Calculated properties

F/Ru(10-10) (single adatom) by RPBE (remark: not checked against measurements; the program warned about an electronic state; the slab's magnetism may be an artefact) => adatom adsorption energy, E_ads = E(slab+atom) − E(slab) − E(atom) -4.039 eV
the reaction CH4* → CH3* + H* on Ni/Si-terminated NiSi(111) precovered with 5.2 CH3 per nm², 1.16 nm² cell by r2SCAN+rVV10//rev-vdW-DF2 (remark: the same calculation in rev-vdW-DF2 missed its lab check on clean surfaces' barriers) => activation energy (Ea) relative to the adsorbed reactant state 1.69 eV, reverse barrier referenced to the products adsorbed separately 0.88 eV, apparent activation energy relative to the gas-phase reactant 1.52 eV, transition-state energy relative to that on the clean surface, both referenced to the gas phase 0.59 eV
(101) face of α-cristobalite SiO2 carrying 4.9 F per nm² and then 0.6 added HF per nm², recoil ejection of OH from the surface, kick along the outward normal to the group OH as a whole, which has 1 O-Si bond to the surface and whose O lies 0.61 Å below the highest atom, 1.63 nm² cell at 0 K, one trajectory after a recoil of 8.219 eV by r2SCAN molecular dynamics => backward pull on the OH unit 5.74 fs into the trajectory 4.41 eV/Å, backward pull on the OH unit 12.31 fs into the trajectory 4.44 eV/Å, backward pull on the OH unit 20.28 fs into the trajectory 3.53 eV/Å, backward pull on the OH unit 31.49 fs into the trajectory 1.88 eV/Å, backward pull on the OH unit 47.81 fs into the trajectory 0.61 eV/Å, backward pull on the OH unit 70.31 fs into the trajectory 0.22 eV/Å
RuO2 [P4_2/mnm], Cl interstitial defect, most stable site, Cl takes a site of O and pushes that atom out, Cl next to 3 Ru and 8 O, host O displaced off the lattice sites by DFT (r2SCAN) (remark: run without spin, though r2SCAN would give the crystal moments; rough, from a coarse k-mesh) => Ω_rel 16.8 Å^3
the reaction SiH3N(CH3)2* → SiH2N(CH3)2* + H* on Si-terminated tetragonal WSi2(112) precovered with 14.5 F per nm², 1.24 nm² cell by harmonic transition-state theory on rev-vdW-DF2 (remark: this method missed its lab check on clean surfaces' barriers; the layer has a lower arrangement that the search missed; the surface itself rearranges; the layer rearranges into a higher form than its reference, and a lower one may exist; may include a further rebuilding of the surface; any barrier to entering the layer is left out; may be too fast, as any rise to the separated fragments isn't counted) => log10 of the reactive sticking probability at 300 °C, assuming no blocking by the layer -7.9
a-SiO_x with x = 1.5 (simulation cell: Si44O66), one NH3 molecule, at one cell's lowest site, centred 2.45 Å from the nearest atom of the undisturbed glass, closest contact N to Si 2.10 Å, at rest by r2SCAN+rVV10 (remark: the glass is a bond-switching model) => harmonic vibrational frequency of the guest's highest mode with the glass atoms frozen 3530 cm-1, 2nd highest harmonic frequency of the guest (host atoms fixed) 3490 cm-1, rigid-host harmonic frequency ω of guest mode 3 (in descending order of frequency) 3390 cm-1, guest harm. vib. freq. (4th highest, glass fixed) 1630 cm-1, guest harm. vib. freq. (5th highest, glass fixed) 1610 cm-1, guest harm. vib. freq. (6th highest, glass fixed) 1260 cm-1
bare a-Al2O3, one impact of a neutral 15 eV Ar atom, incident along the normal, aimed at a point 0.1 Å from the middle of the widest gap between the top atoms, on a line that passes 0.60 Å from O 1.6 Å below the top and 1.78 Å from Al 1.7 Å below the top, slab at 0 K, depths below the host's highest atom, negative above it by r2SCAN molecular dynamics (remark: one trajectory, not a mean; a learned potential made the glass) => projectile nearest-neighbour distance after 1.3 fs 3.37 Å, projectile nearest-neighbour distance after 8.9 fs 2.73 Å, projectile nearest-neighbour distance after 16.7 fs 2.14 Å, projectile nearest-neighbour distance after 25.7 fs 1.84 Å, projectile nearest-neighbour distance after 42.9 fs 2.27 Å, projectile nearest-neighbour distance after 77.6 fs 2.46 Å
reaction of adsorbed Rh(CH2CHCH2) with adsorbed H to give adsorbed Rh and adsorbed CH3CHCH2 on the (100) surface of rhodium by harmonic transition-state theory on r2SCAN+rVV10//rev-vdW-DF2 (remark: the same calculation in rev-vdW-DF2 missed its lab check on barriers; the saddle is only one stage's, and another may be higher; DFT didn't follow the whole path) => log₁₀(k1/s⁻¹), forward step, per site with θ = 1 for each adsorbed reactant, T = 200 °C 4.6, log₁₀(k1/s⁻¹), forward step, per site with θ = 1 for each adsorbed reactant, T = 300 °C 6.1, log₁₀(k1/s⁻¹), forward step, per site with θ = 1 for each adsorbed reactant, T = 400 °C 7.2, log10(k_rev/s⁻¹) at 300 °C, per site at unit coverages 10.5